Computed values

Formula	Symmetry	System	Functional	Strain-induced change in total energy [meV/atom]	Mean in-plane stress σ_∥ (positive = tensile) [GPa]
orthorhombic BaCoF₄	Cmc2₁	biaxially strained by +0.5% in the (001) plane	MACE-MPA-0 (machine-learned potential)	0.166	0.329
orthorhombic CaMgAsI	Pmm2	biaxially strained by +1% in the (001) plane	PET-OMat-S+D3(BJ) (machine-learned potential)	0.608	0.278